Computed values

HSE06 + SOC predicts that holes in Ag2MgGaF7 weberite (remark: The holes are so heavy that they may hop rather than move in bands, which the calculation assumes) has an absolute Seebeck coefficient S(T = 900 K) at doping level N = 1e+18 cm⁻³ of 877 uV/K, an absolute Seebeck coefficient S(T = 900 K) at doping level N = 1e+19 cm⁻³ of 679 uV/K, an absolute Seebeck coefficient S(T = 900 K) at doping level N = 1e+20 cm⁻³ of 480 uV/K and an absolute Seebeck coefficient S(T = 900 K) at doping level N = 1e+21 cm⁻³ of 280 uV/K.

r²SCAN+U and HSE06 gives chromium(III) tantalate (space group I41md) a 11 component of the elastic stiffness tensor in Voigt notation of 491 GPa, a 12 component of the elastic stiffness tensor in Voigt notation of 28.6 GPa, a 13 component of the elastic stiffness tensor in Voigt notation of 156 GPa, a 33 component of the elastic stiffness tensor in Voigt notation of 453 GPa, a 44 component of the elastic stiffness tensor in Voigt notation of 119 GPa and a 66 component of the elastic stiffness tensor in Voigt notation of 45.9 GPa.

r²SCAN+U gives RbCrF5 (space group Pmc21) a nearest-neighbour Cr–F distance of 1.76 angstrom and a nearest-neighbour Rb–F distance of 2.81 angstrom.

r²SCAN + SOC gives holes in BaSr2MgSi2O8 (space group P-3m1) an absolute Seebeck coefficient S(T = 900 K) at doping level N = 1e+18 cm⁻³ of 861 uV/K, an absolute Seebeck coefficient S(T = 900 K) at doping level N = 1e+19 cm⁻³ of 662 uV/K, an absolute Seebeck coefficient S(T = 900 K) at doping level N = 1e+20 cm⁻³ of 464 uV/K and an absolute Seebeck coefficient S(T = 900 K) at doping level N = 1e+21 cm⁻³ of 267 uV/K.

DFT-r2SCAN predicts that Zr2SnC MAX phase (space group P63/mmc) has a resistivity ρ at 300 K of 17.0 μΩ·cm.

DFT-r2SCAN gives CaPdIrO6 (space group P-31c) (at 300 K) a median speed of heat-carrying phonons along the highest-κ direction of 2.3 km/s and a median τ of heat-carrying phonons along the κ_max direction of 13 ps.

DFT-r2SCAN gives Na5GdMo4O16 (space group I41/a) a Na RMS displacement per axis at 0 K of 0.068 angstrom, a Gd RMS displacement per axis at 0 K of 0.032 angstrom, a Mo RMS displacement per axis at 0 K of 0.037 angstrom and an O RMS displacement per axis at 0 K of 0.064 angstrom.

DFT-r2SCAN predicts that CsRb2PdF5 (space group P4/mbm) has a 298 K rms displacement ⟨u_c²⟩^(1/2) of fluorine atoms of 0.170 angstrom and a root-mean-square displacement of fluorine perpendicular to the c axis at 298 K of 0.165 angstrom.